First-principles data

DFT (r2SCAN) run on Li2TlAsO4 (space group I-42m) finished: harmonic average of the effective mass of holes over crystal directions = 1.164 m_0
hybrid DFT (HSE06) run on Ag2MgSiO4 (space group I-42m, No. 121) finished: enthalpy of formation = -1.79 eV per atom